monoclinic HfO2 in P21/c, In on Hf's site next to Sc on Hf's site, charge -1, spin 1/2, about C1 symmetry, nucleus: Sc with 7 O at 2.09 to 2.26 Å, part of the defect, 2.1 Å from the atom with the most spin by DD-PBE0 on HSE06 geometries (remark: not checked against measurements; a lower, rearranged state exists) => e²qQ/h of ⁴⁵Sc -14.0 MHz